First-principles data

PET-OMAD-S (machine-learned potential) gives L12 AuPd3 (Pm-3m) a bulk elastic modulus of 173 GPa.
PBEsol predicts that AuCuIn4Sn4 (C2, monoclinic) (+0.75% equibiaxial strain in (001)) (remark: doubtful: the k-mesh, or the interpolation on it, may be too coarse) has a density of states within about 0.2 eV of the Fermi energy of 0.386 states/eV per atom.